CH₃CH* + O* → CH₃C* + OH* on Pt(111) | rev-vdW-DF2 (remark: not checked against measurements) | ΔE_rxn (species adsorbed separately) -0.79 eV
hafnium dioxide (HfO₂) [No. 29], substitutional C impurity at the O site complexed with a substitutional N impurity at the O site (CO–NO), ground-state configuration in each charge state | DFT-HSE06 (remark: not checked against measurements) | ΔE_f (q = +3, E_F = E_VBM) at a hydrostatic volume change ΔV/V_0 = -1.5% 147 meV | ΔE_f (q = +3, E_F = E_VBM) at a hydrostatic volume change ΔV/V_0 = +1.5% -169 meV | strain-induced shift in formation energy under -2% in-plane biaxial strain on (001), q = +3, E_F = E_VBM 201 meV | strain-induced shift in formation energy under +2% in-plane biaxial strain on (001), q = +3, E_F = E_VBM -224 meV | ΔE_f (q = +3, E_F = E_VBM) at -1% strain under uniaxial stress along [100] 84 meV | ΔE_f (q = +3, E_F = E_VBM) at +1% strain under uniaxial stress along [100] -90 meV
trimolybdenum silicide (Mo₃Si) [No. 223], vacancy-mediated Pd diffusion, occupying the Mo lattice site, associated with a missing Mo atom | DFT-r2SCAN | Bader atomic charge of palladium in the transition-state configuration -0.69 e | Pd magnetic moment at the saddle point 0 μB | relaxation volume ΔV_rel at the transition state -1.9 Å³ | shortest Pd–Si separation in the transition-state geometry 2.48 Å | shortest Pd–Mo separation in the transition-state geometry 2.59 Å
tungsten monocarbide (WC) [No. 187], vacancy-mediated Cr diffusion, W sublattice, paired with V_W, rich limits at the elemental references or the onset of spontaneous vacancy formation, other compounds not considered | PBEsol on r²SCAN geometries (remark: the same calculation in r2SCAN missed its lab check; diffusion in real samples may be far faster) | W-rich activation energy for diffusion via equilibrium vacancies 10.62 eV | C-rich activation energy for diffusion via equilibrium vacancies 10.13 eV
clean Ru(0001) surface, C atom (bonded to O and 2 C, and to Ru of the surface; one of 2 alike) of intact adsorbed 2,2,6,6-tetramethyl-3,5-heptanedione (enol), adsorbed at an areal density of 0.63/nm² | RPBE ΔSCF on r²SCAN+rVV10 geometries (remark: not checked against measurements) | core-level C 1s binding-energy shift (relative to C bonded to O and 2 C in gaseous Hthd, a mean over 2 such atoms, after adding the adsorbate-free surface's work function) -2.17 eV
Cl on O's site in amorphous Ga-Zn oxide (Ga:Zn = 1:1), mean over sites, Fermi level at the conduction band minimum, against ½Cl2 and ½O2 | HSE06 (relaxed in HSE06) (remark: a learned potential made the glass; not checked against measurements; some of its traps are shallow in r2SCAN, and may ionise in a larger cell) | energy of formation for charge state -1 2.54 eV
amorphous In-Zn oxide (In:Zn = 2:1), In atom (bonded to 5 O; 2.91 Å from the defect) at interstitial H (charge +1; as a hydroxyl; nearest metals In at 2.7 Å, In at 2.8 Å, Zn at 2.8 Å, In at 2.9 Å and In at 3.1 Å) | DFT-r2SCAN (remark: such values missed their lab check, which had only other elements; a learned potential made the glass) | QCC C_Q for In-115 195 MHz | asymmetry η_Q of the quadrupole coupling tensor 0.77
a-In–Ga–Zn–O with cation ratio In:Ga:Zn = 3:1:2, Zn atom (bonded to 4 O; 3.90 Å from the defect) at an O vacancy (charge +2; the missing O was bonded to 4 In; nearest metals In at 2.3 Å, In at 2.4 Å, In at 2.5 Å, In at 2.6 Å and Ga at 3.5 Å) | DFT-r2SCAN (remark: not checked against measurements; a learned potential made the glass; without the cell's charged background, about 0.2 eV higher per unit of positive charge; with the core hole its sign may differ) | ΔE_B(Zn 1s, initial state) with respect to the pristine-film Zn average -0.23 eV | initial-state contribution to the Zn 1s binding energy shift, referenced to the same atom with no defect present 0.14 eV
reaction Mo(N(CH3)2)4(g) + 17/6 AlH3(N(CH3)3)(g) → Mo(s) + 17/6 AlH2(N(CH3)2)(g) + 17/6 N(CH3)3(g) + HN(CH3)2(g) + 3/4 H2(g) + 1/12 N2(g) + 1/3 CH4(g) | ωB97M-V with measured sublimation enthalpies (remark: this method missed its lab check) | enthalpy of reaction at 298 K -1.24 eV
wurtzite GaN [P63mc], S on N's site next to a vacancy of N, charge +1, spin 1/2, about C1 symmetry, nucleus: S with 4 Ga at 2.26 to 2.34 Å, part of the defect, 3.61 Å from the atom with the most spin | PBEsol on HSE06 geometries (remark: the isotropic part lacks core polarization) | isotropic hyperfine parameter a for ³³S 0.34 MHz | ³³S axial hyperfine coupling constant b (where A∥ = a + 2b) -0.18 MHz
amorphous Ga-Zn oxide (Ga:Zn = 1:2), O atom (bonded to 1 Ga and 2 Zn; 3.16 Å from the defect) at interstitial H (charge +1; as a hydroxyl; nearest metals Zn at 2.2 Å, Ga at 2.5 Å, Zn at 2.5 Å, Zn at 2.9 Å and Ga at 3.0 Å) | HSE06 on r²SCAN geometries (remark: such values missed their lab check; a learned potential made the glass) | C_Q (e²qQ/h) of ¹⁷O 4.43 MHz
magnesium diffusing along a symmetric Σ3 (112)[11̄0] tilt boundary in FCC rhodium | DFT-r2SCAN (remark: this method missed its lab check) | Q ∥ [11̄0] (incl. any defect formation) 2.49 eV | Q ∥ [111̄] (incl. any defect formation) 2.62 eV | minimum activation energy over directions, referenced to bulk diffusion -1.10 eV | lowest grain-boundary diffusion activation energy relative to bulk, including the segregation energy -1.27 eV
a-Ti₃₀Al₄₅N₂₅, rapidly cooled from the melt, vibrations excluded | PBEsol + Kubo-Greenwood (remark: the same calculation in r2SCAN missed its lab check on glasses; its elements have begun to separate, so it may depend on the cell's size; a learned potential made the glass) | residual resistivity 189 μΩ·cm
dimerized Ge(100)-(2×1) surface with one Cl per dimer atom, after 3.1 O/nm² are adsorbed, cell area 1.28 nm² | r²SCAN+rVV10 (remark: a rebuilt layer, which a real surface needn't reach; this method missed its lab check on level shifts) | highest occupied energy level in the top half of the slab with respect to vacuum -6.38 eV | CBM of the slab's upper half vs. vacuum -5.05 eV
surface step Cu(Me-amd)* → Cu(CH₃NC(CH₃)NCH₂)* + H* on the Cu(111) surface, Me-amd: N,N'-dimethylacetamidinate | harmonic transition-state theory on RPBE//rev-vdW-DF2 | reactive sticking coefficient at 300 °C (log10) -1.4
interstitial O near the interface of SiO2 on the polar faces of 4H-SiC, 7.2 Å into the 4H-SiC from interface 1, the Si face, (0001), of 4H-SiC against SiO2, bonded to 1 C + 2 Si at charge +2, bonded to 4 Si at charge -2, Fermi level at the VBM of 4H-SiC, against O2 molecules | DFT-r2SCAN (remark: one site in one model; not checked against measurements) | formation energy for a defect charge of +2 1.54 eV | formation energy for a defect charge of 0 0.95 eV | formation energy for a defect charge of -1 4.47 eV | formation energy for a defect charge of -2 5.09 eV
Gd-substituted polar orthorhombic Hf₀.₇₅Zr₀.₂₅O₂ with Gd on 6.25% of cation sites and 1.56% of the O sites vacant to compensate it, stress-free, one Hf₂₃Zr₇Gd₂O₆₃ SQS, homogeneous ferroelectric reversal along the tetragonal-mediated path | DFT-PBEsol (remark: the same calculation in r2SCAN+rVV10 missed its lab check; the tetragonal structure is distorted; real films switch at far lower fields) | intrinsic E_c from the steepest slope of the path (forward) 13.5 MV/cm | backward-switching intrinsic E_c, from the steepest gradient of the energy–polarization path 9.5 MV/cm
β-phase Si₃N₄(0001) with mixed surface termination, 6.0 NH₂ plus 6.0 NH per nm², etch step (*N)2(*NH)SiF + HF(g) + NH3(g) → (*N)(*NH)SiF2 + *NH + NH3(g) (HF breaking the Si-N back bond (to *N), with NH3 as the proton's relay), cell area 1.50 nm² | rev-vdW-DF2//r²SCAN+rVV10 (remark: r2SCAN+rVV10 missed its lab check on barriers; a better way to the gas may need less; a higher saddle may lie on the way; the saddle covers only a later part of the step) | overall barrier including desorption (largest rise from any state to a later one) 1.40 eV
a-In–Ga–Zn–O with cation ratio In:Ga:Zn = 2:1:3, Zn atom (bonded to 4 O at 1.92 to 2.02 Å), quenched structure 3, no defects | DFT-r2SCAN (remark: such values missed their lab check; a learned potential made the glass) | C_Q(⁶⁷Zn) 17.4 MHz | asymmetry η_Q of the quadrupole coupling tensor 0.45
the reactant complex of the gas-phase protolysis TaI5 + CH3CH(CH3)OH → Ta(CH3CH(CH3)O)I4 + HI, singlet | ωB97X-D3(BJ) | d(H–I) for the bond formed by the reaction 2.85 Å | MBO(H–I) for the bond formed during the reaction 0.00
an O vacancy near the interface of SiO2 on Si0.5Ge0.5(001) strained to Si, 0.9 Å into the Si0.5Ge0.5 from interface 1, total charge 0, reaction: Si-Si + H2O → Si-OH + H-Si | r²SCAN + harmonic transition-state theory (remark: one path at one site in one model; the bonds that change differ from those named; only H's modes are counted, with one too many at the saddle; no tunnelling; not checked against measurements) | reverse-rate isotope ratio, H over D, at T = 125 °C 0.7 | reverse-rate isotope ratio, H over D, at T = 400 °C 0.8
gaseous AlOF2, name: difluorooxoaluminium | binary-encounter-Bethe (BEB) theory on Hartree-Fock orbitals with an ωB97M-V threshold (remark: this method missed its lab check) | maximum of the total ionization cross section σ_ion(E) for electron collisions 5.11 Å²
Si₄O₅N₂ on (001) silicon, Si atom (bonded to 3 Si at 2.37 to 2.45 Å; 3.2 Å from the defect's centre; 0.8 Å into the Si from the interface) at an O vacancy with added F (charge -1; 2.1 Å into the amorphous Si4O5N2 from the interface) in a stack | HSE06 ΔSCF (remark: atoms' shifts narrowly missed their lab check; one small model of the interface; the frozen core made Si's shifts 12% too large in test molecules) | Si 2p CLS vs. the same atom with the defect absent -2.36 eV
elementary step NiCl₂* → NiCl* + Cl* on NiSi(111) (Ni/Si termination, H precoverage 2.6 nm⁻²), A = 1.16 nm² | harmonic transition-state theory on optB88-vdW//rev-vdW-DF2 (remark: the same calculation in rev-vdW-DF2 missed its lab check on clean surfaces' barriers; the layer rearranges into a higher form than its reference, and a lower one may exist) | log10 of the reverse rate constant in s⁻¹ at 300 °C, per site at unit coverages 6.1 | log10 of the reactive uptake coefficient at 300 °C, excluding site blocking by the layer 0.0
indium gallium zinc oxide (InGaZnO₄) [No. 10], substitutional W impurity at the In site complexed with a Ga vacancy defect (WIn–VGa), Ga and Zn ordered in rows, charge -1, spin 1/2, on the In site with 6 O at a mean 2.19 Å, about C1 symmetry, nucleus: Ga with 5 O at 1.85 to 2.15 Å, 3.67 Å from the atom with the most spin | r²SCAN on HSE06 geometries (remark: sensitive to the k-mesh) | nuclear quadrupole coupling constant (NQCC) of gallium-69 17.1 MHz | spin density integrated over the atom's Voronoi cell 0.002 electrons
Mo2C [Pbcn], added Nb atom, having taken the site of one Mo, which it pushed off | DFT-r2SCAN | net Bader charge of niobium 1.35 e | atomic magnetic moment of niobium 0 μB | relaxation volume 18.6 Å³ | d_min(Nb-C) 2.12 Å
subsurface S interstitial at the Si-terminated PtSi(011) surface, lattice parameters ordered b < a < c, 1.3 atoms nm⁻² S, minimum-energy site at most 2.37 Å deep | RPBE on rescaled rev-vdW-DF2 geometries (remark: the same calculation in rev-vdW-DF2 missed its lab check on pure metals; a host atom moved far off its site; metastable, as a structure with a displaced host atom lies lower) | energy of absorption of sulfur with respect to gaseous H₂S minus H₂ (negative when exothermic) 3.37 eV | ΔE vs. S(ads) 3.97 eV
gaseous TiOF2, name: difluorooxotitanium | binary-encounter-Bethe (BEB) theory on G0W0 levels//ωB97X-D3(BJ) (remark: not checked against measurements) | maximum of the total ionization cross section σ_ion(E) for electron collisions 7.24 Å² | E(σ_max) for electron-impact ionization 108 eV
Ni(CH₂CHCH₂)₂(ads) → Ni(CH₂CHCH₂)(CH₂CCH₂)(ads) + H(ads) on Ni-terminated δ-Ni₂Si(100) (axes b < a < c), Si-precovered at 13.4 nm⁻², A = 1.05 nm² | harmonic transition-state theory on optB88-vdW//rev-vdW-DF2 (remark: the same calculation in rev-vdW-DF2 missed its lab check on clean surfaces' barriers; the surface itself rearranges; the barrier may be far too high, as the path may not begin at the reactant's lowest pose; DFT didn't follow the whole path; may be too fast, as any rise to the separated fragments isn't counted) | log10 k_fwd (s⁻¹) at 200 °C -1.7 | log10 k_fwd (s⁻¹) at 300 °C 0.7 | log10 k_fwd (s⁻¹) at 400 °C 2.4
otherwise H-covered Si(110), band of the antisymmetric B-Cl stretch of Cl bonded to B (one mode per cell) at the reacting site after the step BCl3(g) → BCl2* + Cl* (at two bonded surface atoms (bare Si and bare Si)), 1.3 nm² cell | rev-vdW-DF2 (remark: the product may have lower forms) | mean bond distance of the stretching bonds 1.754 Å
hafnium zirconate (HfZrO₄) [No. 7], substitutional Ta impurity at the Hf site complexed with a native O interstitial (Ta_Hf–Oᵢ), polar orthorhombic phase, Hf and Zr in alternate (001) planes, charge -2, spin 1/2, about C1 symmetry, nucleus: O with 1 Ta at 2.00 Å, 1 Zr at 2.10 Å, 2 Hf at 2.13 to 2.76 Å and 1 O at 2.27 Å, part of the defect, 2.0 Å from the atom with the most spin | DFT-HSE06 | ¹⁷O A-tensor eigenvalue of smallest magnitude 4.07 MHz | ¹⁷O A-tensor eigenvalue of intermediate magnitude 5.53 MHz | ¹⁷O HFC principal value A_ii (greatest in magnitude) -6.33 MHz | core spin-polarisation contribution to A_iso(¹⁷O) 1.15 MHz
a single Ta adatom at a B step (with a triangular microfacet) of Pd(111) | RPBE (remark: the same calculation in r2SCAN+rVV10 missed its lab check on metal adatoms; the adatom is metastable, as it's lower once it enters or rearranges the surface; the slab's magnetism may be an artefact) | adsorption energy at the step foot, relative to the free atom (negative = bound) -8.023 eV